First-principles data

Ag$_{3}$Au$_{2}$Bi$_{2}$ (space group C2/m); DFT (r2SCAN); ω$_{p}$ 4.69 eV; rms electron group velocity at E$_{F}$ 7.56 ×10⁵ m/s; ρλ 18.2 ×10⁻¹⁶ Ω m²; minimum plasma frequency 4.28 eV; largest principal plasma frequency 4.89 eV; resistivity scaling figure of merit ρλ for the best axis 16.5 ×10⁻¹⁶ Ω m²
V10Ga6C (space group P-31m); DFT (r2SCAN); ω$_{p}$ 2.32 eV; rms electron group velocity at E$_{F}$ 2.09 ×10⁵ m/s; ρλ 20.6 ×10⁻¹⁶ Ω m²; minimum plasma frequency 1.78 eV; largest principal plasma frequency 3.14 eV; resistivity scaling figure of merit ρλ for the best axis 12.3 ×10⁻¹⁶ Ω m²
W$_{7}$Cr (space group R$\bar{3}$m); DFT (r2SCAN); ω$_{p}$ 6.24 eV; rms electron group velocity at E$_{F}$ 7.32 ×10⁵ m/s; ρλ 10.3 ×10⁻¹⁶ Ω m²; minimum plasma frequency 6.22 eV; largest principal plasma frequency 6.28 eV; resistivity scaling figure of merit ρλ for the best axis 10.1 ×10⁻¹⁶ Ω m²
Mn$_{6}$Ni$_{16}$P$_{7}$ (space group Fm$\bar{3}$m); DFT (r2SCAN); ω$_{p}$ 1.33 eV; rms electron group velocity at E$_{F}$ 1.88 ×10⁵ m/s; ρλ 58.3 ×10⁻¹⁶ Ω m²
VNi$_{2}$Pd (space group I4/mmm); DFT (r2SCAN); ω$_{p}$ 3.86 eV; rms electron group velocity at E$_{F}$ 3.22 ×10⁵ m/s; ρλ 11.5 ×10⁻¹⁶ Ω m²; minimum plasma frequency 3.32 eV; largest principal plasma frequency 4.10 eV; resistivity scaling figure of merit ρλ for the best axis 10.1 ×10⁻¹⁶ Ω m²
Sr$_{3}$Ga$_{3}$Si (space group C2/m); DFT (r2SCAN); ω$_{p}$ 2.52 eV; rms electron group velocity at E$_{F}$ 3.98 ×10⁵ m/s; ρλ 32.9 ×10⁻¹⁶ Ω m²; minimum plasma frequency 1.16 eV; largest principal plasma frequency 3.90 eV; resistivity scaling figure of merit ρλ for the best axis 14.1 ×10⁻¹⁶ Ω m²
Y$_{3}$Pd$_{7}$Si$_{4}$ (space group C2/m); DFT (r2SCAN); ω$_{p}$ 2.76 eV; rms electron group velocity at E$_{F}$ 3.49 ×10⁵ m/s; ρλ 24.3 ×10⁻¹⁶ Ω m²; minimum plasma frequency 2.28 eV; largest principal plasma frequency 3.29 eV; resistivity scaling figure of merit ρλ for the best axis 16.3 ×10⁻¹⁶ Ω m²
Pt$_{5}$Au (space group C2/m); DFT (r2SCAN); ω$_{p}$ 6.17 eV; rms electron group velocity at E$_{F}$ 3.97 ×10⁵ m/s; ρλ 6.06 ×10⁻¹⁶ Ω m²; minimum plasma frequency 5.17 eV; largest principal plasma frequency 6.87 eV; resistivity scaling figure of merit ρλ for the best axis 4.90 ×10⁻¹⁶ Ω m²
Gd$_{2}$ThP$_{3}$ (space group Immm); DFT (r2SCAN); ω$_{p}$ 3.66 eV; rms electron group velocity at E$_{F}$ 6.76 ×10⁵ m/s; ρλ 25.5 ×10⁻¹⁶ Ω m²; minimum plasma frequency 3.18 eV; largest principal plasma frequency 3.95 eV; resistivity scaling figure of merit ρλ for the best axis 22.2 ×10⁻¹⁶ Ω m²
Sc$_{2}$Mn$_{4}$Co$_{3}$C$_{3}$ (space group C2/c); DFT (r2SCAN); ω$_{p}$ 1.41 eV; rms electron group velocity at E$_{F}$ 1.85 ×10⁵ m/s; ρλ 49.1 ×10⁻¹⁶ Ω m²; minimum plasma frequency 0.67 eV; largest principal plasma frequency 1.75 eV; resistivity scaling figure of merit ρλ for the best axis 33.6 ×10⁻¹⁶ Ω m²
GeSbS (space group C2/m); r2SCAN+rVV10; ω$_{p}$ 3.70 eV; rms electron group velocity at E$_{F}$ 8.91 ×10⁵ m/s; ρλ 36.1 ×10⁻¹⁶ Ω m²; minimum plasma frequency 1.05 eV; largest principal plasma frequency 6.02 eV; resistivity scaling figure of merit ρλ for the best axis 15.4 ×10⁻¹⁶ Ω m²
Ag$_{2}$CuF$_{5}$ (space group Pbam); r2SCAN+U; ω$_{p}$ 0.89 eV; rms electron group velocity at E$_{F}$ 0.98 ×10⁵ m/s; ρλ 71.7 ×10⁻¹⁶ Ω m²; minimum plasma frequency 0.58 eV; largest principal plasma frequency 1.27 eV; resistivity scaling figure of merit ρλ for the best axis 38.2 ×10⁻¹⁶ Ω m²
Eu$_{2}$Co$_{2}$O$_{2}$SeS (space group P3m1); DFT (r2SCAN); ω$_{p}$ 0.58 eV; rms electron group velocity at E$_{F}$ 0.82 ×10⁵ m/s; ρλ 155 ×10⁻¹⁶ Ω m²; minimum plasma frequency 0.56 eV; largest principal plasma frequency 0.62 eV; resistivity scaling figure of merit ρλ for the best axis 143 ×10⁻¹⁶ Ω m²
Sc$_{2}$RhPt (space group P4/mmm); DFT (r2SCAN); ω$_{p}$ 6.35 eV; rms electron group velocity at E$_{F}$ 7.50 ×10⁵ m/s; ρλ 9.52 ×10⁻¹⁶ Ω m²; minimum plasma frequency 5.62 eV; largest principal plasma frequency 6.68 eV; resistivity scaling figure of merit ρλ for the best axis 8.59 ×10⁻¹⁶ Ω m²
HfNi7As2 (space group I4/mmm); DFT (r2SCAN); ω$_{p}$ 3.32 eV; rms electron group velocity at E$_{F}$ 3.85 ×10⁵ m/s; ρλ 18.7 ×10⁻¹⁶ Ω m²; minimum plasma frequency 2.89 eV; largest principal plasma frequency 3.51 eV; resistivity scaling figure of merit ρλ for the best axis 16.5 ×10⁻¹⁶ Ω m²
Sr$_{3}$Pt$_{2}$Ge$_{2}$ (space group Immm); DFT (r2SCAN); ω$_{p}$ 2.71 eV; rms electron group velocity at E$_{F}$ 3.21 ×10⁵ m/s; ρλ 25.1 ×10⁻¹⁶ Ω m²; minimum plasma frequency 1.61 eV; largest principal plasma frequency 3.73 eV; resistivity scaling figure of merit ρλ for the best axis 15.5 ×10⁻¹⁶ Ω m²
RuAgZn (space group P4/nmm); DFT (r2SCAN); ω$_{p}$ 5.04 eV; rms electron group velocity at E$_{F}$ 5.66 ×10⁵ m/s; ρλ 12.0 ×10⁻¹⁶ Ω m²; minimum plasma frequency 2.85 eV; largest principal plasma frequency 5.83 eV; resistivity scaling figure of merit ρλ for the best axis 8.93 ×10⁻¹⁶ Ω m²
Sc3Cu8In (space group P3m1); DFT (r2SCAN); ω$_{p}$ 3.05 eV; rms electron group velocity at E$_{F}$ 3.12 ×10⁵ m/s; ρλ 17.3 ×10⁻¹⁶ Ω m²; minimum plasma frequency 2.77 eV; largest principal plasma frequency 3.19 eV; resistivity scaling figure of merit ρλ for the best axis 15.8 ×10⁻¹⁶ Ω m²
ScPSe3 (space group R-3); r2SCAN+rVV10; ω$_{p}$ 2.04 eV; rms electron group velocity at E$_{F}$ 3.03 ×10⁵ m/s; ρλ 40.2 ×10⁻¹⁶ Ω m²; minimum plasma frequency 0.69 eV; largest principal plasma frequency 2.46 eV; resistivity scaling figure of merit ρλ for the best axis 28.9 ×10⁻¹⁶ Ω m²
BaCuAg (space group P-6m2); DFT (r2SCAN); ω$_{p}$ 4.11 eV; rms electron group velocity at E$_{F}$ 6.89 ×10⁵ m/s; ρλ 21.1 ×10⁻¹⁶ Ω m²; minimum plasma frequency 3.38 eV; largest principal plasma frequency 4.43 eV; resistivity scaling figure of merit ρλ for the best axis 18.7 ×10⁻¹⁶ Ω m²
Li$_{3}$Cu$_{4}$CrO$_{8}$ (space group C2/m); r2SCAN+U; ω$_{p}$ 2.15 eV; rms electron group velocity at E$_{F}$ 2.75 ×10⁵ m/s; ρλ 33.7 ×10⁻¹⁶ Ω m²; minimum plasma frequency 0.96 eV; largest principal plasma frequency 2.86 eV; resistivity scaling figure of merit ρλ for the best axis 20.9 ×10⁻¹⁶ Ω m²
Zr$_{4}$C$_{3}$N (space group R$\bar{3}$m); DFT (r2SCAN); ω$_{p}$ 4.40 eV; rms electron group velocity at E$_{F}$ 8.47 ×10⁵ m/s; ρλ 21.8 ×10⁻¹⁶ Ω m²; minimum plasma frequency 3.24 eV; largest principal plasma frequency 4.88 eV; resistivity scaling figure of merit ρλ for the best axis 17.8 ×10⁻¹⁶ Ω m²
CaLaPt (space group Amm2); DFT (r2SCAN); ω$_{p}$ 3.68 eV; rms electron group velocity at E$_{F}$ 4.55 ×10⁵ m/s; ρλ 18.2 ×10⁻¹⁶ Ω m²; minimum plasma frequency 2.60 eV; largest principal plasma frequency 4.24 eV; resistivity scaling figure of merit ρλ for the best axis 13.8 ×10⁻¹⁶ Ω m²
PaIrAl$_{5}$ (space group P4/mmm); DFT (r2SCAN); ω$_{p}$ 3.90 eV; rms electron group velocity at E$_{F}$ 3.97 ×10⁵ m/s; ρλ 14.0 ×10⁻¹⁶ Ω m²; minimum plasma frequency 2.05 eV; largest principal plasma frequency 4.55 eV; resistivity scaling figure of merit ρλ for the best axis 10.7 ×10⁻¹⁶ Ω m²